Computed values

manganese(II) chloride (space group No. 12) by rev-vdW-DF2 → magnetization M 0.0 Bohr magnetons per atom
bismuth niobate (space group No. 119), at 5 GPa by PBE → theoretical bandgap 1.0 eV [lab value: BiNbO4 (phase not stated) at ambient pressure: band gap 3.5 eV]
CuSn3O4 (space group No. 99) by rev-vdW-DF2 → V/N 17 Å3/atom
Cs2Cd2Sb2SeS5 (space group No. 8) by LDA → enthalpy of formation -0.7 eV atom⁻¹
CdZnW2O8 (space group No. 3), -3% biaxial strain in the (010) plane by HSE06@PBE → theoretical minimum direct band gap 4.756 eV
ZrHf2MoSi8 (space group No. 21) by PET-OMAD-S (machine-learned potential) → polycrystalline shear modulus in the Voigt-Reuss-Hill approximation 101.5 GPa, polycrystalline Young's modulus (Hill) 246.7 GPa
Ge3N2O3 (space group No. 36) by LDA → m_h* (harmonic average over directions) 0.930 m₀
Ta2Nb4C3 (space group C2/m), C2/m order with 50% unlike pairs by PBEsol → V/N 14 Å3/atom
calcite-type nickel carbonate by LDA (remark: not the ground state) → magnetization M 0.4 Bohr magnetons per atom
InGa2Al3Sb6 (space group No. 6) by PBEsol → m_h* (harmonic average over directions) 0.098 m₀
CdTe5 (space group No. 53), -0.5% uniaxial strain along [010] by PBE+D3(BJ) → longest Cd bond length in the first coordination shell 3.076 Å, average strain perpendicular to the loading direction 0.161 %
HfTa5C6 (space group No. 12) by PBEsol → electronic density of states near the Fermi level (within about 0.4 eV) 0.301 states/eV per atom